Computed values

We ran MACE-MPA-0 (machine-learned potential) on spinel CdCr2S4 [Fd-3m] and found that its softest optical mode frequency at q = 0 (negative if unstable) is 90.19 cm⁻¹. When cubic strontium disilicide (biaxial ε_∥ = -4.5%, (111) plane) is calculated with r2SCAN, the softest optical mode frequency at q = 0 (negative if unstable) is 58.37 cm⁻¹.